Calculated properties

an O vacancy near the interface of amorphous Al2O3 on amorphous InGaZnO4, 6.4 Å into the amorphous InGaZnO4 from interface 1, total charge 0, reaction: the O vacancy + H2 → 2 H on its cations by r2SCAN+rVV10 (remark: one path at one site in one model; an end point may not be fully relaxed; more than one step, with one saddle converged; the path dips below its end; not checked against measurements) => activation energy of the reverse reaction 0.86 eV
am-In₂O₃, O atom (bonded to 3 In; 3.15 Å from the defect) at interstitial H (charge +1; as a hydroxyl; nearest metals In at 2.4 Å, In at 2.4 Å, In at 2.8 Å, In at 2.9 Å and In at 3.3 Å) by LAK on r2SCAN geometries (remark: such values missed their lab check; a learned potential made the glass) => ¹⁷O quadrupole coupling C_Q (eQV_zz/h) 5.05 MHz
gaseous AsFCl, name: chlorofluoroarsenic by ωB97M-V//ωB97X-D3(BJ) => E(cation//cation) − E(cation//neutral) -0.17 eV, anion energy change on optimisation from the neutral molecule's geometry -0.22 eV
dissociative ionization of gaseous W(CO)₅(NH₃) by electron impact to give W(CO)₄(NH₃) + CO⁺ + 2 e⁻ by r2SCAN-D4//ωB97X-D3(BJ) (remark: not checked against measurements) => 0 K thermochemical threshold energy 15.80 eV
non-crystalline In–Ga–Zn oxide with [In]:[Ga]:[Zn] = 1:3:2, O atom (bonded to 3 Ga; 1.94 Å from the defect) at interstitial H (charge -1; as a hydroxyl; nearest metals Ga at 2.3 Å, Zn at 2.5 Å, Ga at 2.8 Å, Zn at 2.8 Å and Ga at 2.9 Å) by r²SCAN (remark: not checked against measurements; a learned potential made the glass; metals trap two of the electrons, and in HSE06 such forms are almost never as stable as charge +1; without the cell's charged background, about 0.2 eV higher per unit of positive charge; with the core hole its sign may differ) => O 1s XPS binding energy shift (initial-state approximation) referenced to the mean of all O sites in the defect-free film 0.51 eV, O 1s binding energy shift without final-state effects, relative to the same atom in the absence of the defect 0.15 eV
amorphous InGaZnO₄ cooled from the melt at 270 K/ps, In atom (bonded to 5 O; 2.19 Å from the defect) at an O vacancy (charge +2; the missing O was bonded to 1 In, 2 Ga and 1 Zn; nearest metals Ga at 2.1 Å, In at 2.2 Å, Ga at 2.3 Å, Zn at 2.4 Å and Ga at 3.6 Å) by LAK on r2SCAN geometries (remark: such values missed their lab check, which had only other elements; a learned potential made the glass) => ¹¹⁵In quadrupolar coupling constant C_Q -250 MHz
stack of amorphous Ta₂O₅ between TiN(001) electrodes with 5.2 extra O atoms/nm², at interface 1 by LAK (remark: one small model of the interface; the same calculation in HSE06 failed its lab check on electron barriers) => valence band offset between the electrode Fermi level and the oxide VBM 2.74 eV
gas-phase dissociative ionization e⁻ + TaCl3(OiPr) → TaCl3 + OiPr⁺ (rearranged) + 2 e⁻ by ωB97M-V//ωB97X-D3(BJ) (remark: not checked against measurements; a ground state's spin is unsure; spin-contaminated) => 0 K thermochemical threshold energy 10.11 eV
HfF₄ (100), reaction Hf(SCH3)2* + 2 F* → Hf vacancy + HfF2(SCH3)2(g) at a top Hf atom (originally bonded to 6 F), periodic surface cell, 1.52 nm² in area by RPBE//r2SCAN+rVV10 (remark: not checked against measurements; a state may be metastable) => E_des of the etch product 0.79 eV
gas-phase ion-pair formation e⁻ + GeH2Me → GeH2⁺ (as loosely held pieces) + CH3⁻ + e⁻ by B2GP-PLYP-D3(BJ)//ωB97X-D3(BJ) (remark: not checked against measurements) => 0 K thermochemical threshold energy 10.95 eV
an isolated pair of neutral He and Ca atoms, lowest electronic state found, relative to the separate atoms by scalar-relativistic LDA (remark: not checked against measurements) => interatomic potential energy U(r) at r = 0.25 Å 678.9 eV, interatomic potential energy U(r) at r = 0.3 Å 470.4 eV, interatomic potential energy U(r) at r = 0.35 Å 333.2 eV, interatomic potential energy U(r) at r = 0.4 Å 240.6 eV, interatomic potential energy U(r) at r = 0.45 Å 177.2 eV, interatomic potential energy U(r) at r = 0.5 Å 133.3 eV
TiN(001)/a-HfO₂/TiN(001) (+5.2 O/nm²), Ti atom (bonded to 5 N at 1.97 to 2.14 Å; 2.3 Å from the defect's centre; in the electrode's outer plane) at an O vacancy (2.1 Å into the amorphous HfO2 from the electrode's outer plane) in a stack by PBEsol ΔSCF on r2SCAN geometries (remark: atoms' shifts narrowly missed their lab check; one small model of the interface; the stack has a lower, rebuilt form; includes a wider rearrangement of the stack; atoms move off their sites) => ΔE_B(Ti 2p) relative to the same atom in the defect-free system -0.61 eV, contribution of initial-state effects to the titanium 2p XPS shift compared with the same atom without the defect -0.35 eV, Ti 2p chemical shift due to final-state effects, relative to the same atom in the defect-free system -0.26 eV
Ir(111) surface with a 1/4 ML (2×2) oxygen overlayer in fcc hollow sites, O atom (in C10H10Co2O4; bonded to C; O-C 1.18 Å; one of 2 alike) of reacted dicobalt hexacarbonyl tert-butylacetylene (split into C10H10Co2O4 (on Ir), CO (on Ir and O) and CO2 (with O from the slab, with no bond to the surface)), surface concentration Γ = 0.98 nm⁻² by r2SCAN ΔSCF on r2SCAN+rVV10 geometries (remark: not checked against measurements; other products may be lower) => core-level O 1s binding-energy shift (relative to O bonded to C in gaseous CCTBA, after adding the adsorbate-free surface's work function) -3.28 eV, initial-state part of the O 1s shift (relative to O bonded to C in gaseous CCTBA, after adding the adsorbate-free surface's work function) -0.40 eV, final-state (screening) part of the O 1s shift (relative to O bonded to C in gaseous CCTBA, after adding the adsorbate-free surface's work function) -2.88 eV
rutile GeO₂ (P4₂/mnm, #136), Y incorporated on the Ge sublattice, ground-state configuration in each charge state by r²SCAN (remark: not checked against measurements) => relaxation volume at charge -1, Fermi level at the top of the valence band 16.7 Å^3, relaxation volume ΔV_rel of the -1 charge state, Fermi energy at the conduction band edge 8.5 Å^3, sensitivity of the defect formation energy to biaxial tensile strain in the (001) plane, charge state -1, electron chemical potential at the VBM -263 meV/%, formation energy strain slope, uniaxial tension ∥ [100], q = -1, E_F − E_VBM = 0 -70 meV/%
N at the asymmetric 104° grain boundary (2 -3 5)/(-1 0 -1) in MnP-type NiSi, lowest-energy configuration from the search, coverage 3.16 nm⁻² by RPBE (remark: not checked against measurements; the solute changed the boundary's structure; a lower structure may exist; may depend on the cell's size) => average ΔE_seg per solute relative to the lowest-energy bulk site in NiSi (negative values favor segregation) -2.23 eV
ordered Hf₀.₅Zr₀.₅O₂ (Pc, #7), defect pair of C incorporated on the O sublattice and a vacant O site, polar orthorhombic phase, Hf and Zr in alternate (001) planes, charge +3, spin 1/2, on the O site with 1 Hf and 2 Zr at a mean 2.11 Å and the O site with 2 Hf and 1 Zr at a mean 2.11 Å, about C1 symmetry, nucleus: Zr with 7 O at 2.09 to 2.29 Å, 3.18 Å from the atom with the most spin by DD-PBE0 on HSE06 geometries (remark: the isotropic part lacks core polarization) => b(⁹¹Zr) (axial hf coupling, A∥ = a + 2b) -2.94 MHz
gas-phase reaction WF5I → WF5 + I by ωB97M-V//PBE0-D3(BJ) (remark: unsure, as CCSD(T) disagrees) => reaction enthalpy for bond cleavage at 298 K 137.2 kJ/mol, Δ_rG (298 K, 1 bar) 91 kJ/mol, Δ_rG (500 K, 1 bar) 59 kJ/mol, Δ_rG (700 K, 1 bar) 29 kJ/mol
gaseous ScHEt2, name: diethylhydridoscandium by ωB97X-D3(BJ) => charge on the Sc atom from Hirshfeld population analysis (HPA) 0.55 e, Hirshfeld charge of the lone H atom attached to the central Sc atom -0.26 e, net charge on each ethyl moiety from Hirshfeld population analysis -0.14 e
initially bare Si(111), with adatoms and rest atoms (2×2), after adsorbing 11.7 H per nm², 1.53 nm² cell by r2SCAN+rVV10 (remark: a rebuilt layer, which a real surface needn't reach; from a provisional projection) => average H–Si ICOHP of added H bonded to 1 Si -5.98 eV, mean hydrogen–silicon bond order (ICOBI) for added hydrogen bound to 1 Si 0.95
(B_Al + Sc_Al) pair at the 180° (21-30) DW in wz-AlN, IDB*, kink density 1 per 2.5 cells, wall displacement via kink migration, defect charge state q = 0, located at (0.333, 0.667, 0) and (-0.667, -0.333, 0) in the non-polar reference (parent) cell, wall coverage one per 82 Å² by LDA on r2SCAN+rVV10 geometries (remark: not checked against measurements) => E_a for domain-wall motion past the defect (overall, easy direction) 1.216 eV, overall barrier to wall passage through the defect, higher-barrier direction 1.216 eV, ΔE‡ for motion of the undefected domain wall, same area of wall 0.976 eV
the gas-phase dissociative ionization e⁻ + SnH2Br2 → SnHBr2⁺ + H + 2 e⁻ by PBE0-D3(BJ)//ωB97X-D3(BJ) (remark: not checked against measurements) => 0 K thermochemical threshold energy 10.81 eV
bare Al(111) surface, surface Al atom (bonded to 6 Al, and to 2 O of the adsorbate; 0.2 Å above the adsorbate-free surface's top heavy atom) beside reacted O3 (split into 3 × O (on Al)), surface concentration Γ = 0.91 nm⁻² by r2SCAN ΔSCF on r2SCAN+rVV10 geometries (remark: its lab check passed, but had no case like this; other products may be lower) => Al 2p3/2 BE (vs. E_F, one-point calibration to experiment) 73.58 eV, Al 2p3/2 relative binding energy (substrate line set to zero) 0.93 eV, Al 2p3/2 initial-state shift vs. the substrate line 0.52 eV, Al 2p3/2 core-level shift from the substrate line (final-state part only) 0.41 eV
GaP (F-43m, #216), Zn_Ga at the (111) CTB, rotational twin, defect charge q = -1 by HSE06 on r2SCAN geometries (VASP) (remark: not checked against measurements; uncertain by about 0.005 eV from the potential step across the fault) => dopant segregation energy at the site closest to the fault plane, taken from the side of the polar fault with the lower dopant energy, negative values meaning segregation is favored -0.003 eV, dopant segregation energy at the most favorable site near the fault, taken from the side of the polar fault with the lower dopant energy, negative values meaning segregation is favored 0.001 eV
MgAl₂O₄ spinel, Na incorporated on the Al sublattice by r2SCAN with HSE06 band edges + a polaron self-interaction correction => ZPL energy for electron capture by the -1 charge state 4.52 eV, lattice relaxation energy for electron capture by the -1 charge state 1.22 eV, average vibrational quantum for electron capture by a centre of charge -1 76 meV, Huang–Rhys factor S (lower bound, electron capture, q = -1) 16.2, classical electron capture barrier ΔE_b (initial charge -1) 2.23 eV, free-to-bound emission linewidth at 300 K (electron capture in charge state -1) 0.75 eV
ruthenium thermal ALD on Ru(10-15), metal precursor Ru(C5H4C2H5)2, co-reactant NH₃, doses: 10 Pa for 2 s then 100 Pa for 10 s, with 5 s purges by a mean-field microkinetic model on rev-vdW-DF2 (worse than guessing on published processes) (remark: this model missed its lab check; every site acts as a step edge in the model; the precursor already loosens a ligand as it lands; the model has no sink for the precursor's carbon, so any that stays limits growth; no growth of Ru; that may be false, as this functional puts deposition too far uphill) => net Ru GPC at 100 °C 0.00 atoms/nm²
gas-phase reaction HfBr(OMe)3 → Hf(OMe)3 + Br by a collision-limit estimate on CCSD(T)//PBE0-D3(BJ) (remark: not checked against measurements) => log10 of an upper bound on the high-pressure rate constant in s⁻¹ at 200 °C -31.4, log10 of an upper bound on the high-pressure rate constant in s⁻¹ at 300 °C -22.6, log10 of an upper bound on the high-pressure rate constant in s⁻¹ at 400 °C -16.5
alpha-Ti (P6₃/mmc, #194), substitutional Be impurity by RPBE (remark: the same calculation in PBEsol missed its lab check) => relaxation volume ΔV_rel -8.7 Å^3, slope of the defect formation energy versus biaxial strain in the (001) plane (tensile positive) 67 meV/%, strain coefficient of the formation energy for uniaxial stress along [100], tension positive 21 meV/%
sinoite (Si₂N₂O), defect pair of a vacant N site and H in an interstitial position, charge state -2 by r²SCAN => Si Bader charge (one atom, 1.1 Å from the defect center) 2.65 e, Si Bader charge (one atom, 1.8 Å from the defect center) 1.81 e, Si Bader charge (one atom, 2.1 Å from the defect center) 1.80 e, O Bader charge (one atom, 2.4 Å from the defect center) -1.62 e, N Bader charge (one atom, 2.5 Å from the defect center) -2.27 e, N Bader charge (one atom, 2.6 Å from the defect center) -2.28 e
non-crystalline In-Zn oxide of metal composition In:Zn = 1:2, O atom (bonded to 2 In and 2 Zn; 3.93 Å from the defect) at interstitial H (charge +1; as a hydroxyl; nearest metals Zn at 2.5 Å, In at 2.5 Å, In at 2.7 Å, In at 2.7 Å and In at 2.8 Å) by r²SCAN (remark: not checked against measurements; a learned potential made the glass; without the cell's charged background, about 0.2 eV higher per unit of positive charge; with the core hole its sign may differ) => O 1s XPS binding energy shift (initial-state approximation) referenced to the mean of all O sites in the defect-free film -0.06 eV, O 1s binding energy shift without final-state effects, relative to the same atom in the absence of the defect 0.17 eV
wurtzite AlN co-doped with Ca (33.3% of cation sites) and V (16.7% of cation sites), stress-free, Al₂₄Ca₁₆V₈N₄₈ SQS supercell, one configuration, monodomain by r2SCAN+rVV10 (remark: this method missed its lab check) => d33 10.6 pm/V, d31 -7.2 pm/V, d15 -11.1 pm/V, effective thin-film piezoelectric constant d33,f, clamped in plane, along c 4.08 pm/V
TiSi₂ (Fddd, #70), Ag in an interstitial position by r²SCAN => Bader charge on Ag -1.39 e, μ(Ag) 0.0 μB, relaxation volume ΔV_rel 28.2 Å^3, shortest silver-silicon distance 2.28 angstrom, shortest silver-titanium distance 2.65 angstrom
clean TiN(100) slab, surface Ti atom (bonded to 5 N, and to Cl of the adsorbate; level with the adsorbate-free surface's top heavy atom; one of 4 alike) beside intact adsorbed TaCl5, surface concentration Γ = 0.86 nm⁻² by r2SCAN+rVV10 => smallest bonded Ti–N distance 2.10 angstrom, largest bond length d(Ti–N) 2.17 angstrom, Ti–Cl bond length to the adsorbate 2.46 angstrom